| Compound | Symmetry | Method | Result |
|---|---|---|---|
| BaTe2S | P-421m | DFT (PBEsol) | crystal density 5.608 g/cm^3; nearest-neighbor distance averaged over all atoms 2.728 angstrom; a-axis length 7.471 angstrom; cell length c 4.505 angstrom; average distance between Te and its 2 nearest neighbours 2.976 angstrom; average distance between S and its 2 nearest neighbours 2.477 angstrom |
| Co<sub>4</sub>GeHfSi<sub>3</sub>Zr | Amm2 | DFT (PBEsol) | crystal density 8.210 g/cm^3; nearest-neighbor distance averaged over all atoms 2.350 angstrom; a-axis length 5.264 angstrom; lattice parameter b 5.263 angstrom; cell length c 9.671 angstrom; average distance between Si and its 5 nearest neighbours 2.247 angstrom |